Crystal, Space group, Theory, Remark, Excess enthalpy over a mechanical mixture of P-3m1 SrCd2N2 and P-3m1 BaCd2N2 [meV per atom]
BaSrCd4N4, "C2/m, #12", HSE06 hybrid DFT, doubtful: it includes the strain energy of another functional's geometry, 9.487